First-principles data

Formula & Space group & Case & Functional & Remark & Minimum optical phonon frequency ω$_{min}$ at the Γ point (imaginary modes negative) [cm^-1] \\
\hline
Hg1 S1 Se1 Zn1 & R3m & - & DFT (LDA) & - & 31.10 \\
In2 S1 Se1 & P3m1 & P = 6 GPa & PBE+D3(BJ) & - & 31.50 \\
Cd1 Ce1 Ni4 & F$\bar{4}$3m & +1.5% [001] uniaxial strain & PET-OMat-S (machine-learned potential) & - & 105.1 \\
Al7 Mo6 & R$\bar{3}$m & - & EAM (force field) & doubtful: it relaxed to a cell whose proportions differ from the given one's by over 8% & 87.37 \\
Pt1 S2 Se2 Sn1 & Pm & P = 4 GPa & PBE+D3(BJ) & - & 96.37 \\
Na2Nb2O3Te3 & R3m & - & MACE-MPA-0 (machine-learned potential) & - & -72.73 \\
S3 Se1 Sn2 & - & 2D form & PET-OMat-S (machine-learned potential) & - & 63.65 \\
InGaO$_{3}$ II & - & - & DFT-PBEsol & - & 82.21 \\
C4 Nb1 Ta3 & Pm$\bar{3}$m & - & MACE-MPA-0 (machine-learned potential) & - & 113.3 \\
zirconium germanate & P$\bar{4}$m2 & - & DFT (r2SCAN) & - & -59.01 \\
famatinite Ga$_{3}$AlAs$_{4}$ & - & (100) in-plane biaxial strain of +1% & DFT (r2SCAN) & - & 84.04 \\
As4 Cd3 Mg3 & P$\bar{4}$2m & - & PET-OMat-S (machine-learned potential) & - & -56.63 \\
B1 In1 N2 & P$\bar{4}$m2 & - & r2SCAN+D3(BJ) & - & 249.7 \\
Al2 B1 In1 P4 & Pm & lattice fixed to that of InBAl$_{2}$As$_{4}$ & PET-OMat-S+D3(BJ) (machine-learned potential) & - & 88.49 \\
Al3InN4 & P-43m & - & PET-OMat-S (machine-learned potential) & - & 194.7 \\
InAl2Sb3 & P3m1 & +1.5% uniaxial strain along [1-100] & PET-OMAD-S (machine-learned potential) & - & 36.64 \\
Mo3 W4 & Fmmm & - & EAM (force field) & - & 57.98 \\
C2 Hf1 Ta1 & P4/mmm & - & DFT (r2SCAN) & - & 159.5 \\
osbornite (titanium mononitride) & - & +1.5% uniaxial deformation along [111], cell otherwise fixed & MEAM (force field) & - & 532.0 \\
Ge4 Pd1 Ru1 Ti2 & Pm & - & SevenNet-0 (machine-learned potential) & - & 78.68 \\
Cd2SSe & R3m & +1.5% biaxial strain in the (0001) plane & PBE+D3 & - & 35.08 \\
InGaS2 & R3m & - & MACE-MPA-0+D3(BJ) (machine-learned potential) & - & 61.87 \\
niobium phosphide & I4$_{1}$md & (100) in-plane biaxial strain of -4.5% & PET-MAD-S 1.6+D3(BJ) (machine-learned potential) & - & 192.2 \\
InAl5P6 & Cm & - & GFN1-xTB (tight binding) & - & 52.65 \\
AlAs & P63/mmc & - & DFT (LDA) & - & -133.1 \\
L12 CuNi$_{3}$ & - & P = 8 GPa & DFT-PBEsol & - & 221.0 \\
magnesium metasilicate & R3c & -2.4% [1$\bar{1}$00] uniaxial strain & DFT-PBEsol & - & 274.9 \\
YScN2 & P4/mmm & -3% uniaxial strain along [100] & DFT-PBEsol & - & -158.2 \\
epsilon-InSe & P-6m2 & - & PET-MAD-S 1.6+D3(BJ) (machine-learned potential) & - & 18.42 \\
Al1 B1 N1 P1 & P$\bar{6}$m2 & (0001) in-plane biaxial strain of +1.5% & PBE+D3(BJ) & - & 51.51 \\
1T-RhTe2 & P-3m1 & +2.4% biaxial strain in the (0001) plane, other dimensions held & DFT-PBE & - & 98.40 \\
magnesium metatitanate & C2/c & - & rigid-ion Morse (force field) & - & 115.6 \\